Calculated properties

formula & system & functional & remark & stable charge across the gap of amorphous InGaZnO4 [e] \\
\hline
V_O+H+F near the interface of amorphous Al2O3 on amorphous InGaZnO4 & 0.7 Å from interface 2 on the amorphous InGaZnO4 side & r²SCAN & one site in one model; shallow levels aren't counted & 2 \\
O vacancy with added H and F near the a-SiO2/a-InGaZnO4 interface (model 2) & 3.2 Å from interface 1 on the amorphous InGaZnO4 side & HISS & one site in one model; shallow levels aren't counted & 2 \\
Sn on Ga's site near the interface of amorphous HfO2 on amorphous InGaZnO4 & 3.3 Å into the amorphous InGaZnO4 from interface 1, at a site bonded to 4 O & r²SCAN & one site in one model; shallow levels aren't counted; includes a wider rearrangement of the stack & 1 \\